Computed values

| Crystal | Symmetry | Case | Theory | Result |
|---|---|---|---|---|
| Cd₂BeSeTe₂ | Imm2 | - | PBEsol | formation energy -0.39 eV per atom |
| K2PtAs2 | Cmcm | (100) surface, 12.6 Å film | r²SCAN | ionization potential 2.12 eV |